Relaxed structures from a DFT study of interstitial O near the interface of amorphous Al2O3 on amorphous In3GaZn2O8

They can include metastable forms and reference structures, such as a clean host or a free molecule. Learned potentials proposed many of the starting structures, and made any amorphous part.

A periodic cell (Al52Ga10In30O159Zn20, charge -1, net moment 1 μB), relaxed in r2SCAN:
271
Lattice="11 0 0 0 11 0 0 0 26.1985" pbc="T T T"
O 0.375 10.132 0.201
In 8.291 3.509 0.313
O 7.525 9.448 0.253
In 2.517 3.757 0.604
O 5.557 7.114 0.603
Zn 6.906 0.212 0.834
Zn 3.545 0.384 0.77
O 9.255 5.189 0.977
O 5.928 3.165 1.149
Ga 5.72 5.219 1.055
In 3.485 7.454 1.103
In 9.387 9.141 1.131
O 1.338 7.769 1.179
O 3.835 5.215 1.406
In 0.11 6.055 1.455
Zn 0.025 2.492 1.605
O 9.156 2.272 1.708
O 3.26 9.708 1.717
O 3.252 2.081 1.891
Zn 1.321 9.743 1.981
O 1.016 4.034 2.295
O 5.833 0.116 2.439
O 9.441 7.498 2.429
O 0.839 0.838 2.573
O 8.837 10.565 2.578
O 6.534 5.619 2.736
Zn 8.459 5.73 2.678
In 5.286 2.122 2.816
O 3.965 7.276 3.162
Zn 4.074 5.191 3.404
Ga 10.317 0.129 3.528
Ga 2.31 1.613 3.466
Zn 8.841 2.768 3.528
In 4.293 9.533 3.531
O 0.572 6.567 3.643
O 0.213 9.467 3.651
O 7.132 1.999 3.937
O 9.428 4.541 4.02
O 3.612 0.5 4.221
O 4.676 3.55 4.204
Ga 10.156 7.747 4.165
O 6.138 8.963 4.212
In 7.254 10.737 4.173
Zn 2.331 7.177 4.301
In 0.623 4.508 4.37
In 6.377 6.907 4.529
O 10.001 1.539 4.613
O 2.645 5.341 4.833
O 1.744 2.641 4.885
O 8.481 7.173 5.002
O 2.962 8.823 5.144
Zn 1.141 9.437 5.428
In 6.309 2.917 5.639
O 8.817 10.194 5.585
O 6.801 5.022 5.662
O 6.352 0.54 6.006
Zn 4.313 0.57 6.024
O 10.772 8.1 5.955
In 8.913 5.045 6.06
In 3.145 3.946 6.2
O 5.177 7.003 6.268
O 0.062 4.934 6.367
In 9.122 1.081 6.485
Zn 1.164 1.631 6.497
O 4.512 2.43 6.624
O 8.127 3.002 6.762
O 1.177 10.72 6.82
In 8.791 8.455 6.874
In 3.938 8.389 7.067
Zn 5.858 5.54 7.32
Zn 0.259 6.62 7.334
O 10.609 1.974 7.527
O 9.168 6.465 7.638
O 4.285 10.414 7.603
O 2.11 2.883 7.718
O 1.856 7.979 7.678
In 6.409 10.812 8.049
O 4.137 4.776 8.054
O 7.143 8.812 8.118
Ga 0.915 9.578 8.215
O 8.343 0.612 8.399
In 3.981 2.567 8.705
O 10.152 9.296 8.811
O 5.942 1.77 8.928
In 7.797 2.808 8.888
O 6.796 4.809 8.9
In 0.356 3.105 9.034
O 4.303 8.134 9.206
Zn 8.541 5.661 9.285
O 0.484 6.82 9.463
Zn 2.387 7.494 9.576
O 9.463 3.932 9.73
O 1.749 9.72 9.866
In 3.895 10.15 9.883
O 3.205 1.123 10.004
In 4.792 5.223 10.018
In 9.324 0.068 10.149
In 6.639 8.269 10.139
O 6.007 10.318 10.246
Ga 10.254 8.024 10.313
O 10.817 1.47 10.43
O 1.797 3.74 10.376
O 8.523 7.261 10.428
Zn 1.444 0.504 10.689
O 4.596 3.28 10.715
Zn 6 1.608 10.92
O 8.004 1.69 10.885
O 3.073 6.392 11.011
O 5.895 6.531 11.072
O 9.989 9.53 11.533
Ga 2.985 2.782 11.57
In 1.388 5.315 11.727
O 10.812 6.761 11.701
In 9.404 2.915 11.849
O 3.716 9.543 12.023
Zn 8.836 6.231 12.184
O 2.094 1.338 12.345
In 4.477 7.486 12.252
O 10.932 4.09 12.626
O 8.121 4.516 12.568
O 6.283 8.628 12.557
O 5.308 1.277 12.685
O 2.853 4.162 12.821
Zn 5.506 10.383 12.766
O 10.032 1.377 13.305
Ga 10.029 8.945 13.31
O 8.791 7.584 13.58
Ga 0.847 1.382 13.65
In 2.471 9.387 13.661
O 0.671 8.249 13.879
O 3.458 7.486 14.011
O 5.713 3.967 14.148
Ga 5.885 2.121 14.186
Al 7.587 4.241 14.233
Zn 3.899 4.646 14.243
Al 0.067 4.18 14.355
O 7.699 2.439 14.491
In 7.127 8.468 14.499
O 6.326 10.406 14.638
O 1.306 10.858 14.561
O 1.203 5.427 14.802
O 9.457 9.926 14.819
O 0.887 2.732 14.865
O 9.468 4.516 15.045
In 9.134 1.071 15.218
Al 0.784 7.077 15.194
O 7.291 5.685 15.361
O 3.138 9.408 15.711
O 5.217 1.586 15.887
O 4.021 5.753 15.867
Al 3.692 7.654 15.877
O 5.629 7.659 15.903
Al 8.961 5.938 16.014
O 10.201 7.223 15.996
Al 6.107 0.056 16.235
O 2.924 3.495 16.342
Al 9.738 8.956 16.313
Al 1.821 10.466 16.261
Al 5.753 5.822 16.367
O 1.995 7.079 16.443
Al 2.254 5.199 16.521
Al 1.207 2.583 16.632
O 8.049 8.477 16.597
O 7.78 0.385 16.771
O 10.326 1.979 16.792
O 2.046 1.065 16.901
Al 4.468 2.859 16.944
O 0.283 9.686 16.947
O 0.513 4.241 17.14
O 5.694 4.159 17.207
O 5.488 9.859 17.376
Al 9.734 3.526 17.467
Al 6.51 8.272 17.462
O 8.845 5.111 17.575
O 7.98 2.845 17.875
O 6.601 6.392 17.949
O 3.972 7.744 17.888
Al 7.214 4.422 18.122
O 2.583 10.196 18.249
Al 7.884 1.177 18.343
O 2.484 5.286 18.337
O 4.183 1.978 18.437
Al 4.108 9.402 18.36
Al 2.515 1.074 18.719
Al 0.82 9.582 18.682
O 1.388 2.528 18.775
Al 2.689 6.943 18.819
Al 1.085 4.363 19.032
O 6.451 0.569 19.206
O 1.305 7.963 19.171
O 6.803 8.55 19.231
O 10.123 3.447 19.27
O 10.132 9.068 19.292
O 9.29 0.834 19.38
Al 10.845 1.816 19.536
O 0.003 5.712 19.507
O 0.77 0.18 19.568
Al 7.182 6.816 19.666
Al 5.04 1.523 19.947
O 7.446 4.729 19.883
Al 10.643 7.412 19.92
Al 9.389 5.019 20
O 8.887 6.797 20.04
O 4.518 9.375 20.156
Al 6.362 9.981 20.311
Al 9.449 10.317 20.287
O 3.329 0.866 20.409
O 3.411 6.774 20.459
O 1.845 4.271 20.836
O 5.858 2.839 20.932
O 5.904 6.405 20.855
O 7.947 10.18 21.11
O 0.414 1.892 21.275
Al 6.081 4.655 21.288
Al 4.778 7.763 21.254
O 5.533 0.362 21.425
Al 0.922 0.181 21.471
Al 3.761 10.47 21.504
Al 2.92 5.492 21.55
O 0.102 7.433 21.643
O 2.047 9.818 21.563
O 9.729 4.676 21.726
O 10.385 10.392 21.759
O 6.132 8.762 21.97
Al 1.37 3.091 22.058
O 4.332 4.579 22.166
Al 6.401 1.713 22.257
Al 1.671 8.141 22.386
Al 0.113 5.76 22.546
O 3.603 8.25 22.567
O 8.096 2.146 22.689
O 1.899 6.299 22.736
Al 7.534 9.488 22.675
O 7.126 4.78 22.81
Al 8.687 3.878 22.906
O 2.761 2.396 22.961
O 0.668 4.058 23.295
O 3.928 10.884 23.328
O 0.977 0.416 23.451
Al 4.106 3.419 23.496
O 8.975 8.856 23.489
Al 10.446 9.977 23.456
O 7.01 10.97 23.65
O 5.546 2.378 23.675
Al 2.612 0.878 23.884
O 0.737 8.79 23.876
O 10.114 5.957 23.99
O 4.989 6.385 24.074
Al 8.329 1.216 24.234
Al 6.537 5.708 24.23
Al 4.107 7.843 24.198
Al 5.352 10.734 24.381
O 9.265 3.497 24.549
Al 9.281 7.372 24.489
O 9.778 0.283 24.576
O 7.56 7.057 24.83
O 5.353 9.029 24.814
Al 10.962 4.085 24.901
O 3.974 3.401 25.273
O 2.795 8.027 25.347
Al 0.466 0.706 25.365
O 2.293 0.771 25.568
Al 5.638 2.578 25.599
O 6.56 4.552 25.569
O 7.415 1.747 25.654
Al 1.003 8.445 25.653
O 5.136 0.74 25.827
O 0.336 2.452 25.822
Al 6.535 8.159 25.821
O 10.23 7.859 25.877
O 1.029 5.032 25.973

A periodic cell (Al52Ga10In30O159Zn20, charge +2, net moment 2 μB), relaxed in r2SCAN:
271
Lattice="11 0 0 0 11 0 0 0 26.1985" pbc="T T T"
O 0.329 10.062 0.213
O 7.532 9.468 0.251
In 8.249 3.508 0.385
In 2.548 3.746 0.636
O 5.55 7.152 0.646
Zn 6.921 0.226 0.808
Zn 3.588 0.33 0.767
O 9.217 5.174 1.02
Ga 5.728 5.257 1.048
In 3.475 7.449 1.105
In 9.397 9.122 1.059
O 5.969 3.188 1.162
O 1.326 7.732 1.173
O 3.848 5.215 1.426
In 0.073 6.045 1.394
Zn 0.052 2.428 1.612
O 9.187 2.23 1.706
O 3.268 9.67 1.739
O 3.296 2.03 1.916
Zn 1.333 9.705 1.955
O 1.049 3.966 2.279
O 5.84 0.097 2.442
O 9.429 7.505 2.395
O 0.862 0.787 2.555
O 8.844 10.527 2.558
Zn 8.443 5.744 2.704
In 5.32 2.116 2.788
O 6.51 5.614 2.772
O 3.942 7.268 3.186
Zn 4.099 5.181 3.409
Ga 10.321 0.1 3.481
Ga 2.334 1.532 3.455
Zn 8.871 2.736 3.512
O 0.55 6.516 3.615
O 0.236 9.445 3.635
In 4.27 9.465 3.561
O 7.161 1.973 3.924
O 9.439 4.508 4.006
Ga 10.182 7.751 4.092
In 7.256 10.69 4.108
O 4.682 3.515 4.228
O 3.546 0.375 4.285
In 0.636 4.446 4.306
Zn 2.292 7.13 4.267
O 6.112 8.943 4.284
In 6.371 6.887 4.541
O 10.06 1.507 4.601
O 2.632 5.291 4.817
O 1.771 2.565 4.885
O 8.511 7.122 4.979
O 2.891 8.734 5.226
Zn 1.135 9.512 5.398
O 8.844 10.148 5.512
In 6.326 2.883 5.605
O 6.836 4.985 5.685
O 10.82 8.1 5.892
Zn 4.359 0.485 6.023
O 6.404 0.531 6
In 8.948 5.031 6.019
In 3.176 3.841 6.11
O 5.11 6.883 6.243
O 0.099 4.837 6.326
In 9.108 1.021 6.403
Zn 1.14 1.598 6.478
O 4.538 2.35 6.626
O 8.177 2.973 6.716
In 8.846 8.411 6.782
O 0.985 10.695 6.889
Zn 0.374 6.579 7.055
In 3.844 8.232 7.081
Zn 5.851 5.475 7.309
O 10.566 2.124 7.421
O 9.345 6.461 7.611
O 4.316 10.273 7.581
O 2.103 2.813 7.71
O 1.725 7.792 7.886
O 7.134 8.763 7.891
O 4.136 4.686 8.017
In 6.431 10.781 8.01
O 8.368 0.593 8.327
Ga 0.834 9.472 8.25
In 4.006 2.523 8.683
In 7.774 2.808 8.795
O 6.836 4.84 8.88
O 10.101 9.171 8.888
O 5.964 1.722 8.962
In 0.42 3.14 9.044
Zn 8.634 5.655 9.182
O 4.368 7.94 9.154
O 9.471 3.921 9.651
In 6.516 8.081 9.748
O 1.785 9.668 9.843
In 3.934 10.058 9.801
O 3.286 1.028 9.906
Zn 2.128 7.575 9.86
In 4.553 5.313 9.965
In 9.334 0.094 10.072
O 10.906 1.41 10.232
O 6.069 10.096 10.205
O 1.831 3.89 10.377
O 8.403 7.196 10.422
Ga 10.048 8.088 10.525
Zn 1.542 0.521 10.612
O 0.409 6.895 10.626
O 4.571 3.337 10.693
O 8.007 1.701 10.817
Zn 5.972 1.845 10.955
O 3.097 6.421 11.08
O 5.889 6.478 11.072
O 9.87 9.672 11.533
Ga 2.971 2.92 11.597
In 9.237 3.061 11.679
In 1.349 5.381 11.876
Zn 7.612 6.154 11.946
O 3.817 9.494 11.936
O 2.144 1.408 12.251
In 4.519 7.469 12.327
Zn 5.714 10.296 12.37
O 10.912 3.726 12.501
O 5.446 1.143 12.622
O 7.923 4.426 12.589
O 6.329 8.533 12.782
O 2.878 4.205 12.906
O 9.539 7.679 12.993
O 10.312 0.73 13.444
Ga 10.341 9.798 13.36
O 8.423 7.204 13.524
Ga 1.017 1.467 13.661
In 2.719 9.527 13.71
O 0.759 8.655 13.815
O 0.675 5.772 13.87
O 3.452 7.532 14.017
O 5.733 3.642 14.245
Al 10.937 4.217 14.187
Ga 6.025 1.751 14.26
Al 7.529 4.08 14.304
O 7.853 2.276 14.397
Zn 3.955 4.342 14.418
O 1.694 0.062 14.619
In 7.124 8.709 14.691
O 6.367 10.655 14.743
O 0.893 2.876 14.8
Al 0.722 7.191 14.861
O 9.254 9.808 14.881
O 9.411 4.445 15.028
In 9.188 1.003 15.352
O 7.245 5.585 15.365
O 10.168 7.224 15.785
O 3.165 9.341 15.803
O 4.068 5.733 15.896
Al 3.662 7.587 15.87
O 5.28 1.57 16.038
Al 8.934 5.924 15.955
O 5.644 7.667 15.961
O 1.904 6.839 16.107
O 3.002 3.51 16.295
Al 1.934 10.506 16.331
Al 6.156 0.085 16.445
Al 5.774 5.833 16.418
Al 9.762 8.887 16.357
Al 1.232 2.633 16.582
Al 2.36 5.186 16.682
O 8.074 8.409 16.678
O 10.399 2.038 16.762
O 7.864 0.349 16.902
O 2.06 1.134 16.948
O 0.304 9.706 16.894
Al 4.531 2.864 17.009
O 0.619 4.319 17.028
O 5.715 4.176 17.272
Al 9.775 3.582 17.424
O 5.505 9.801 17.442
O 8.883 5.16 17.546
Al 6.529 8.232 17.541
O 8.034 2.882 17.837
O 3.839 7.705 17.875
O 6.614 6.39 17.996
Al 7.253 4.454 18.141
O 2.586 10.231 18.229
Al 7.906 1.246 18.421
O 2.517 5.308 18.438
Al 4.073 9.363 18.358
O 4.167 2.05 18.509
Al 0.817 9.627 18.665
Al 2.518 1.133 18.763
O 1.408 2.596 18.808
Al 2.686 6.952 18.974
Al 1.096 4.383 19.111
O 6.43 0.619 19.175
O 10.182 3.506 19.211
O 1.3 8 19.152
O 6.807 8.533 19.289
O 10.127 9.108 19.253
O 9.313 0.904 19.428
O 0.025 5.763 19.477
O 0.786 0.221 19.55
Al 10.868 1.864 19.557
Al 7.195 6.806 19.733
O 7.491 4.752 19.896
Al 10.642 7.453 19.912
Al 5.039 1.561 20.002
Al 9.415 5.046 19.991
O 8.911 6.822 20.063
O 4.504 9.362 20.154
Al 6.347 9.997 20.313
Al 9.449 10.351 20.28
O 3.311 0.887 20.445
O 3.402 6.788 20.567
O 1.822 4.317 20.909
O 5.903 6.398 20.898
O 5.888 2.848 20.986
O 7.942 10.221 21.089
O 0.425 1.906 21.287
Al 6.103 4.646 21.342
Al 4.801 7.776 21.315
O 5.539 0.375 21.405
Al 0.938 0.192 21.468
Al 3.767 10.478 21.506
O 0.132 7.435 21.631
O 2.051 9.818 21.553
O 9.809 4.637 21.666
Al 2.921 5.501 21.659
O 10.4 10.39 21.739
O 6.135 8.8 21.993
Al 1.358 3.096 22.102
O 4.334 4.581 22.227
Al 6.472 1.687 22.314
Al 1.681 8.17 22.409
Al 0.081 5.749 22.555
O 3.597 8.274 22.6
O 8.139 2.267 22.695
Al 7.53 9.571 22.677
O 7.155 4.843 22.843
O 1.853 6.315 22.808
O 2.742 2.406 23.016
Al 8.772 4.044 22.975
O 0.633 4.053 23.344
O 3.951 10.903 23.316
O 0.985 0.411 23.442
Al 10.428 9.998 23.442
Al 4.114 3.398 23.529
O 8.955 8.894 23.488
O 7.01 0.079 23.595
O 5.558 2.381 23.703
O 9.823 5.891 23.815
Al 2.62 0.853 23.89
O 0.715 8.801 23.873
O 4.968 6.423 24.107
Al 6.52 5.752 24.246
Al 4.109 7.895 24.226
Al 8.483 1.45 24.265
Al 9.217 7.375 24.441
Al 5.381 10.786 24.367
O 9.801 0.307 24.584
O 9.31 3.35 24.602
O 5.345 9.084 24.838
O 7.52 7.103 24.859
Al 0.032 3.862 24.965
O 3.98 3.384 25.312
Al 0.498 0.609 25.368
O 2.78 8.03 25.357
O 2.315 0.617 25.568
Al 5.656 2.577 25.604
O 6.563 4.591 25.585
Al 0.992 8.402 25.632
O 7.428 1.772 25.67
O 5.16 0.752 25.847
O 10.239 7.755 25.825
Al 6.512 8.197 25.84
O 0.434 2.339 25.859
O 0.988 4.958 25.975

A periodic cell (Al52Ga10In30O159Zn20), relaxed in r2SCAN:
271
Lattice="11 0 0 0 11 0 0 0 26.1985" pbc="T T T"
O 7.537 9.476 0.232
O 0.32 10.068 0.2
In 8.237 3.521 0.378
In 2.549 3.743 0.637
O 5.544 7.168 0.625
Zn 6.928 0.236 0.796
Zn 3.585 0.332 0.753
O 9.218 5.181 1.002
Ga 5.726 5.274 1.035
O 5.968 3.189 1.141
In 3.464 7.454 1.087
O 1.312 7.737 1.147
In 9.395 9.114 1.056
O 3.849 5.217 1.411
In 0.078 6.037 1.39
Zn 0.042 2.406 1.613
O 9.173 2.233 1.689
O 3.265 9.674 1.726
O 3.285 2.023 1.906
Zn 1.329 9.716 1.948
O 1.039 3.956 2.259
O 5.848 0.098 2.421
O 9.446 7.495 2.381
O 0.859 0.781 2.563
O 8.851 10.514 2.564
O 6.519 5.629 2.746
Zn 8.453 5.732 2.703
In 5.322 2.11 2.773
O 3.932 7.265 3.154
Zn 4.121 5.186 3.411
Ga 10.318 0.086 3.511
Ga 2.336 1.531 3.467
Zn 8.861 2.726 3.508
In 4.281 9.454 3.549
O 0.565 6.5 3.587
O 0.244 9.436 3.628
O 7.152 1.965 3.916
O 9.437 4.5 3.994
Ga 10.199 7.732 4.09
In 7.268 10.7 4.132
O 4.693 3.512 4.195
O 6.142 8.934 4.228
O 3.555 0.366 4.271
In 0.642 4.426 4.296
Zn 2.301 7.114 4.264
O 10.035 1.512 4.59
In 6.416 6.891 4.55
O 2.646 5.278 4.809
O 1.765 2.56 4.889
O 8.543 7.133 4.976
O 2.919 8.716 5.199
Zn 1.164 9.501 5.385
O 8.87 10.178 5.547
In 6.303 2.88 5.596
O 6.854 4.992 5.651
O 10.856 8.083 5.876
Zn 4.337 0.474 6.033
O 6.376 0.506 5.988
In 8.958 4.995 6.033
In 3.134 3.861 6.166
O 5.11 6.877 6.207
O 0.108 4.844 6.29
In 9.152 1.054 6.462
Zn 1.159 1.581 6.529
O 4.515 2.349 6.605
O 8.111 2.956 6.723
In 8.908 8.419 6.809
O 1.144 10.652 6.89
Zn 0.385 6.561 7.057
In 3.854 8.213 7.071
Zn 5.847 5.46 7.276
O 10.583 2.071 7.467
O 9.346 6.432 7.616
O 4.34 10.244 7.577
O 2.115 2.83 7.745
O 1.762 7.745 7.877
O 7.145 8.735 7.854
O 4.15 4.687 8.023
In 6.45 10.758 7.996
Ga 0.893 9.452 8.24
O 8.363 0.574 8.395
In 3.992 2.498 8.682
In 7.756 2.8 8.803
O 10.147 9.123 8.799
O 6.806 4.843 8.883
O 5.95 1.699 8.959
In 0.376 3.058 9.07
O 4.395 7.913 9.137
Zn 8.601 5.663 9.212
O 9.427 3.93 9.67
In 6.544 8.027 9.708
Zn 2.166 7.509 9.85
In 3.964 10.006 9.806
O 3.306 0.962 9.885
O 1.815 9.601 9.854
In 4.653 5.278 9.973
In 9.293 0.162 10.194
O 6.114 10.045 10.2
O 10.931 1.352 10.286
O 1.74 3.879 10.41
O 8.435 7.216 10.413
Ga 10.074 8.1 10.432
Zn 1.565 0.463 10.605
O 0.424 6.905 10.644
O 4.525 3.3 10.701
Zn 5.911 1.801 10.948
O 7.968 1.795 10.867
O 3.126 6.362 11.074
O 5.953 6.472 11.083
O 9.841 9.615 11.511
Ga 2.901 2.937 11.597
In 9.059 3.293 11.727
In 1.31 5.391 11.909
O 3.885 9.431 11.94
O 2.133 1.394 12.237
Zn 7.733 6.586 12.245
In 4.561 7.405 12.324
Zn 5.809 10.18 12.316
O 10.801 3.783 12.541
O 5.501 1.018 12.604
O 7.854 4.668 12.71
O 6.465 8.42 12.793
O 2.835 4.208 12.91
O 9.359 7.614 13.23
Ga 10.207 9.566 13.385
O 10.305 0.578 13.472
Ga 0.975 1.374 13.633
In 2.728 9.488 13.697
O 0.77 8.623 13.839
O 0.708 5.743 13.947
O 3.513 7.531 14.017
Ga 6.023 1.653 14.247
O 5.633 3.531 14.188
Al 10.936 4.2 14.243
O 8.396 7.013 14.219
Al 7.358 4.063 14.312
O 7.842 2.291 14.358
Zn 3.886 4.268 14.443
O 1.8 0.067 14.606
O 0.889 2.811 14.761
In 7.166 8.701 14.752
O 6.365 10.633 14.771
Al 0.704 7.184 14.916
O 9.233 9.787 14.979
In 9.211 0.997 15.326
O 9.51 4.4 15.262
O 7.168 5.389 15.519
O 3.196 9.332 15.817
O 4.058 5.714 15.887
Al 8.897 6.028 15.879
Al 3.679 7.581 15.868
O 10.269 7.245 15.97
O 5.656 7.642 15.99
O 5.296 1.556 16.057
O 1.945 6.86 16.119
O 3.012 3.492 16.27
Al 1.963 10.508 16.315
Al 6.174 0.082 16.476
Al 5.719 5.812 16.488
Al 9.777 8.887 16.46
Al 1.231 2.618 16.55
Al 2.369 5.188 16.668
O 10.405 2.054 16.751
O 8.089 8.399 16.784
O 7.88 0.375 16.895
O 2.064 1.133 16.946
O 0.336 9.749 16.9
Al 4.526 2.846 17.018
O 0.674 4.329 16.981
Al 9.763 3.695 17.227
O 5.647 4.174 17.372
O 5.52 9.797 17.464
O 8.874 5.267 17.567
Al 6.524 8.216 17.571
O 8.032 2.936 17.749
O 3.853 7.701 17.89
O 6.566 6.394 18.04
Al 7.263 4.497 18.104
O 2.604 10.249 18.242
Al 7.915 1.317 18.381
O 2.527 5.31 18.427
Al 4.074 9.361 18.352
O 4.15 2.027 18.51
Al 0.837 9.652 18.652
Al 2.507 1.141 18.761
O 1.421 2.615 18.793
Al 2.675 6.955 18.965
O 10.191 3.553 19.1
Al 1.074 4.4 19.057
O 6.442 0.664 19.153
O 1.311 8.031 19.153
O 10.126 9.138 19.216
O 6.788 8.534 19.32
O 9.303 0.949 19.407
O 0.043 5.802 19.438
O 0.779 0.251 19.522
Al 10.854 1.914 19.489
Al 7.197 6.807 19.746
O 7.485 4.762 19.884
Al 9.423 5.072 19.89
Al 10.639 7.477 19.895
Al 5.035 1.575 19.996
O 8.912 6.846 20.05
O 4.499 9.382 20.151
Al 9.445 10.388 20.243
Al 6.344 10.023 20.292
O 3.289 0.91 20.464
O 3.402 6.802 20.56
O 1.809 4.344 20.895
O 5.905 6.412 20.917
O 5.882 2.86 20.982
O 7.942 10.244 21.064
O 0.406 1.937 21.244
Al 6.114 4.654 21.32
Al 4.803 7.795 21.302
Al 0.934 0.227 21.424
O 5.539 0.391 21.383
O 2.033 9.836 21.536
Al 3.751 10.486 21.494
O 9.817 4.655 21.59
O 0.12 7.469 21.611
Al 2.913 5.517 21.651
O 10.394 10.425 21.707
O 6.128 8.822 21.998
Al 1.337 3.12 22.071
O 4.329 4.595 22.219
Al 6.481 1.701 22.303
Al 1.664 8.176 22.38
Al 0.073 5.777 22.489
O 3.589 8.302 22.582
O 8.144 2.301 22.678
Al 7.529 9.599 22.653
O 7.156 4.859 22.831
O 1.846 6.327 22.802
Al 8.803 4.111 22.946
O 2.72 2.432 23.006
O 0.599 4.062 23.32
O 3.945 10.925 23.298
O 0.975 0.437 23.417
Al 10.428 10.023 23.406
Al 4.105 3.41 23.512
O 8.953 8.92 23.462
O 6.999 0.101 23.567
O 5.55 2.393 23.688
O 9.776 5.899 23.738
Al 2.61 0.872 23.867
O 0.712 8.827 23.855
O 4.962 6.445 24.095
Al 8.509 1.511 24.248
Al 6.512 5.767 24.225
Al 4.099 7.915 24.207
Al 5.378 10.803 24.344
Al 9.208 7.39 24.398
O 9.798 0.329 24.559
O 9.311 3.367 24.588
O 7.513 7.123 24.832
O 5.335 9.104 24.827
Al 0.041 3.851 24.952
Al 0.494 0.609 25.349
O 3.973 3.388 25.298
O 2.772 8.045 25.341
O 2.312 0.614 25.545
O 7.428 1.787 25.645
Al 5.651 2.583 25.586
O 6.557 4.613 25.572
Al 0.98 8.411 25.61
O 5.158 0.762 25.83
O 10.229 7.759 25.786
Al 6.506 8.213 25.82
O 0.43 2.333 25.851
O 0.989 4.954 25.959
